Computed values

Compound  Symmetry  Method  Remark  Formation energy per atom [eV atom⁻¹]
Hf2N2Se  No. 164  DFT (PBEsol)  -  -1.73
Ag3Ru  No. 187  HSE06 hybrid DFT  doubtful: it includes the strain energy of another functional's geometry  0.31
W2Ta3  No. 139  PET-OMat-S (machine-learned potential)  -  -0.08
In2La3  No. 139  DFT-LDA  -  -0.41